Calculated properties

| Compound | Space group | Method | Result | expt. |
|---|---|---|---|---|
| Si3O4Br2Cl2 | I41, #80 | DD-r²SCANH with spin-orbit coupling | theoretical VBM–CBM gap 9.47 eV | - |
| CsTcO2HF2 | Pbcm, #57 | r2SCAN meta-GGA | theoretical VBM–CBM gap 1.50 eV | - |
| MoO2Br2 | Cc, #9 | vdW-DF3-opt2 | exfoliation energy per unit area 14.1 meV Å⁻² | - |
| Co2BaKO4 | I-4, #82 | HSE06 hybrid DFT | ρ_calc 4.89 g/cm3; energy relative to the most stable decomposition products 47 meV/atom | - |
| AgTe2 | P-421m, #113 | r2SCAN meta-GGA | magnetic moment 0.00 μB per atom | - |
| distorted rutile MoO2 | - | r²SCAN+rVV10 | ρ_calc 6.51 g/cm3; energy relative to the most stable decomposition products -64 meV/atom; cohesive energy (E_coh) 6.06 eV/atom; total density of states (TDOS) at EF 0.16 per eV per atom | density = 6.44 g/cm³ (monoclinic), cohesive energy = 6.03 eV per atom (atomization enthalpy at 298 K, from measured heats, thermochemical cycle) |
| NbIrBa2O6 | Fm-3m, #225 | r2SCAN meta-GGA | enthalpy of formation -2.62 eV/atom | - |
| OsAlCaO5 | C2/c, #15 | r2SCAN meta-GGA | ρ_calc 5.79 g/cm3; energy relative to the most stable decomposition products 11 meV/atom; cohesive energy (E_coh) 5.91 eV/atom | - |
| K2NaAlAs2 | Ibam | DFT (PBE) | ρ_calc 2.75 g/cm3; energy relative to the most stable decomposition products -50 meV/atom; cohesive energy (E_coh) 2.61 eV/atom | density = 2.85 g/cm³ (orthorhombic, X-ray density) |
| MnCrAs2 | P21/m, #11 | DFT (PBE) | magnetic moment 0.00 μB per atom | - |
| TaRhSn | P63/mmc | r2SCAN meta-GGA | magnetic moment 0.00 μB per atom | - |
| Mg2K3F7 | I4/mmm, #139 | r²SCAN0 | enthalpy of formation -3.54 eV/atom | - |
| 1T-HfSe2 | P-3m1 | r²SCAN+rVV10 | magnetic moment 0.00 μB per atom | - |
| InAgS2 | R-3m, #166 | r2SCAN meta-GGA | ρ_calc 5.97 g/cm3; energy relative to the most stable decomposition products 44 meV/atom; cohesive energy (E_coh) 3.33 eV/atom | InAgS2 (chalcopyrite, I-42d): density = 5 g/cm³ (X-ray) |
| AlNaS2 | R-3m, #166 | PBEsol, Reuss's bound at 300 K | Reuss-averaged bulk modulus at room temperature (PBEsol) 57.8 GPa | - |
| Bi2UO6 | P-3m1 | r²SCAN+rVV10 | enthalpy of formation -2.23 eV/atom | - |